{"formula": "Sm2Zr2O7", "sg": "Fd-3m", "xc": "r²SCAN", "electron density-of-states effective mass [m_0]": 0.78, "Nc at 300 K [cm⁻³]": 1.7e+19, "energy of the next conduction band above the lowest one [eV]": 1.32, "effective mass of holes [m_0]": 1.6, "mh* (DOS) [m_0]": 6.3, "hole effective density of states (Nv) at 300 K [cm⁻³]": 4e+20}
{"formula": "K2Te2O5", "sg": "P21/c", "xc": "r²SCAN", "electron density-of-states effective mass [m_0]": 2.5, "Nc at 300 K [cm⁻³]": 9.8e+19, "energy of the next conduction band above the lowest one [eV]": 0.00, "effective mass of holes [m_0]": 2.5, "mh* (DOS) [m_0]": 3.8, "hole effective density of states (Nv) at 300 K [cm⁻³]": 1.9e+20}
{"formula": "K2PdTeS", "sg": "Imm2", "xc": "r2SCAN+rVV10", "electron density-of-states effective mass [m_0]": 2.4, "Nc at 300 K [cm⁻³]": 9.5e+19, "energy of the next conduction band above the lowest one [eV]": 2.61, "effective mass of holes [m_0]": 1.4, "mh* (DOS) [m_0]": 9.0, "hole effective density of states (Nv) at 300 K [cm⁻³]": 6.8e+20}
{"formula": "K2Mg3O4", "sg": "C2/c", "xc": "r²SCAN", "electron density-of-states effective mass [m_0]": 0.41, "Nc at 300 K [cm⁻³]": 6.6e+18, "energy of the next conduction band above the lowest one [eV]": 2.54, "effective mass of holes [m_0]": 5.8, "mh* (DOS) [m_0]": 12, "hole effective density of states (Nv) at 300 K [cm⁻³]": 1e+21}
{"formula": "Rb2FeTe2", "sg": "Ibam", "xc": "r2SCAN+rVV10", "electron density-of-states effective mass [m_0]": 10, "Nc at 300 K [cm⁻³]": 8.2e+20, "energy distance to the next-lowest conduction band with the same spin orientation [eV]": 0.00, "mh* (DOS) [m_0]": 24, "hole effective density of states (Nv) at 300 K [cm⁻³]": 2.9e+21, "energy separation to the next valence band of the same spin [eV]": 0.00}
{"formula": "C18H6F18N2", "sg": "P-1", "xc": "r2SCAN+rVV10", "electron density-of-states effective mass [m_0]": 5.0, "Nc at 300 K [cm⁻³]": 2.8e+20, "energy of the next conduction band above the lowest one [eV]": 0.35, "effective mass of holes [m_0]": 5.6, "mh* (DOS) [m_0]": 5.5, "hole effective density of states (Nv) at 300 K [cm⁻³]": 3.3e+20}
{"formula": "C16H14BN6Tl", "sg": "P21", "xc": "r2SCAN+rVV10", "electron density-of-states effective mass [m_0]": 6.6, "Nc at 300 K [cm⁻³]": 4.3e+20, "energy of the next conduction band above the lowest one [eV]": 0.00, "effective mass of holes [m_0]": 14, "mh* (DOS) [m_0]": 13, "hole effective density of states (Nv) at 300 K [cm⁻³]": 1.1e+21}
{"formula": "Ba3Fe2RhO9", "sg": "P-3m1", "xc": "r2SCAN+U", "electron density-of-states effective mass [m_0]": 4.6, "Nc at 300 K [cm⁻³]": 2.4e+20, "energy distance to the next-lowest conduction band with the same spin orientation [eV]": 0.29, "effective mass of holes [m_0]": 4.1, "mh* (DOS) [m_0]": 6.9, "hole effective density of states (Nv) at 300 K [cm⁻³]": 4.6e+20}